Simulation summary

r2SCAN meta-GGA run on TiZnAg2Te4(101) slab (I-42m, tetragonal) finished: specific surface energy = 0.17 J/m2
r²SCAN+rVV10 run on Bi2LaTe4I(01-12) slab (P3m1, trigonal) finished: specific surface energy = 0.48 J/m2
r2SCAN meta-GGA run on SrYHf2N4 (Imma), (001) surface finished: specific surface energy = 1.04 J/m2
r2SCAN meta-GGA run on Ti2DyLaO5S2(001) slab (I4mm, tetragonal) finished: specific surface energy = 0.32 J/m2
r2SCAN meta-GGA run on Mg2LaLi(100) slab (P4/nmm, tetragonal) finished: specific surface energy = 0.85 J/m2
r2SCAN meta-GGA run on Ir2RhNi2(010) slab (Cmcm, orthorhombic) finished: specific surface energy = 2.32 J/m2
r2SCAN meta-GGA run on Ti12La14O45(10-10) slab (P-3, trigonal) finished: specific surface energy = 1.26 J/m2
r²SCAN+rVV10 run on Cs6Ta5ReOCl2F32 (P1), (02-1) surface finished: specific surface energy = 0.19 J/m2
r2SCAN meta-GGA run on Zn4HgSr(11-21) slab (P-6m2, hexagonal) finished: specific surface energy = 0.77 J/m2
r2SCAN meta-GGA run on Ti9Sn4O26 (C2/m), (001) surface finished: specific surface energy = 0.73 J/m2
r2SCAN meta-GGA run on Zr3GaSc3O12(10-10) slab (R3, rhombohedral) finished: specific surface energy = 1.35 J/m2
r2SCAN meta-GGA run on ScGaNb2O8 (Cm), (010) surface finished: specific surface energy = 0.92 J/m2
DFT (PBEsol) run on CdHgCs2F6(100) slab (Fm-3m, cubic), alternative termination finished: specific surface energy = 0.41 J/m2
DFT (PBEsol) run on La2YMg2 (I4/mmm), (101) surface finished: specific surface energy = 0.97 J/m2
r²SCAN+rVV10 run on Ga2TeSe2 (Imm2), (100) surface finished: specific surface energy = 0.41 J/m2
r²SCAN+rVV10 run on Ga4Ti4Ta3NbO24 (Pm), (100) surface finished: specific surface energy = 1.28 J/m2